At the r2SCAN + spin-orbit coupling level, rubidium dititanate (space group C2/m) shows a spin-orbit-induced spin splitting in the valence band of 0.00 meV, a linear spin-splitting coefficient for holes of 0.00 eV Å, a conduction band spin-splitting energy of 0.00 meV and a spin-splitting strength α in the conduction band of 0.00 eV Å.
According to r2SCAN + spin-orbit coupling, Ba1 La1 Mn1 N4 (space group P21/m) has a spin-orbit-induced spin splitting in the valence band of 0.00 meV, a linear spin-splitting coefficient for holes of 0.00 eV Å, a conduction band spin-splitting energy of 0.00 meV and a spin-splitting strength α in the conduction band of 0.00 eV Å.
According to r2SCAN + spin-orbit coupling, Sr2(CN2)ICl (space group Cm) has a spin-orbit-induced spin splitting in the valence band of 0.00 meV, a linear spin-splitting coefficient for holes of 0.05 eV Å and a conduction band spin-splitting energy of 0.00 meV.
At the r2SCAN + spin-orbit coupling level, Cs5KF6 (space group C2/m) shows a spin-orbit-induced spin splitting in the valence band of 0.00 meV, a linear spin-splitting coefficient for holes of 0.00 eV Å, a conduction band spin-splitting energy of 0.00 meV and a spin-splitting strength α in the conduction band of 0.00 eV Å.
According to r2SCAN + spin-orbit coupling, ZnTiSb(PO4)3 (space group R3c) has a spin-orbit-induced spin splitting in the valence band of 0.00 meV and a conduction band spin-splitting energy of 2 meV.
At the r2SCAN + spin-orbit coupling level, Na1 O6 Ta1 Te1 (space group P-31c) shows a spin-orbit-induced spin splitting in the valence band of 0.00 meV, a linear spin-splitting coefficient for holes of 0.00 eV Å, a conduction band spin-splitting energy of 0.00 meV and a spin-splitting strength α in the conduction band of 0.00 eV Å.
At the r2SCAN + spin-orbit coupling level, silicon(IV) oxide (space group P1) shows a spin-orbit-induced spin splitting in the valence band of 2 meV and a conduction band spin-splitting energy of 0.00 meV.
According to r2SCAN + spin-orbit coupling, Cu1 K5 O2 S1 (space group P4/mmm) has a spin-orbit-induced spin splitting in the valence band of 0.00 meV, a linear spin-splitting coefficient for holes of 0.00 eV Å, a conduction band spin-splitting energy of 0.00 meV and a spin-splitting strength α in the conduction band of 0.00 eV Å.
At the r2SCAN + spin-orbit coupling level, Ca1 In2 O6 Sn1 (space group R3) shows a spin-orbit-induced spin splitting in the valence band of 7 meV and a conduction band spin-splitting energy of 0.00 meV.
According to r2SCAN + spin-orbit coupling, Ir1 P1 S1 (space group P21/c) has a spin-orbit-induced spin splitting in the valence band of 0.00 meV, a linear spin-splitting coefficient for holes of 0.00 eV Å, a conduction band spin-splitting energy of 0.00 meV and a spin-splitting strength α in the conduction band of 0.00 eV Å.
At the r2SCAN + spin-orbit coupling level, Ge1 O6 Sr1 Te1 (space group P312) shows a spin-orbit-induced spin splitting in the valence band of 2 meV and a conduction band spin-splitting energy of 0.00 meV.
At the r2SCAN + spin-orbit coupling level, Cu4 S4 Ti1 (space group I-42m) shows a spin-orbit-induced spin splitting in the valence band of 1 meV and a conduction band spin-splitting energy of 2 meV.
According to r2SCAN + spin-orbit coupling, C4H12F6N2Si (space group C2/c) has a spin-orbit-induced spin splitting in the valence band of 0.00 meV, a linear spin-splitting coefficient for holes of 0.00 eV Å, a conduction band spin-splitting energy of 0.00 meV and a spin-splitting strength α in the conduction band of 0.00 eV Å.
According to r2SCAN + spin-orbit coupling, yttrium titanium tantalum oxide (space group P21/c) has a spin-orbit-induced spin splitting in the valence band of 0.00 meV, a linear spin-splitting coefficient for holes of 0.00 eV Å, a conduction band spin-splitting energy of 0.00 meV and a spin-splitting strength α in the conduction band of 0.00 eV Å.
According to r2SCAN + spin-orbit coupling, C11H9N5O (space group P21) has a spin-orbit-induced spin splitting in the valence band of 0.00 meV and a conduction band spin-splitting energy of 0.00 meV.
According to r2SCAN + spin-orbit coupling, Ag1 F6 Mg2 Rb1 (space group P4/mmm) has a spin-orbit-induced spin splitting in the valence band of 0.00 meV, a linear spin-splitting coefficient for holes of 0.00 eV Å, a conduction band spin-splitting energy of 0.00 meV and a spin-splitting strength α in the conduction band of 0.00 eV Å.